Crystal & Space group & Case & Method & V/N [A^3/atom] \\
\hline
Al1 F6 K3 & R-3 & - & GGA-PBEsol & 15.5 \\
In1 Ni1 Pd3 Sb1 & P3m1 & - & OFR2 & 16.0 \\
SrRhNiBiSb & P4/nmm & - & r²SCAN & 22.2 \\
Li3AgSc4Se8 & P-3m1 & - & PET-OMAD-S (machine-learned potential) & 20.2 \\
As4 Mg2 Si1 Sn1 & I-4 & -1% (100) biaxial strain & PET-MAD-S 1.6 (machine-learned potential) & 25.3 \\
Mn1 Mo2 Ti1 V4 & Pmmn & -2.4% (001) biaxial strain & r²SCAN & 13.6 \\
Pb5 Se5 Sn1 Te1 & P2/m & P = 3 GPa & MACE-MPA-0 (machine-learned potential) & 28.9 \\
Cu4 Ni1 Sr1 & P-6m2 & - & GAM & 16.7 \\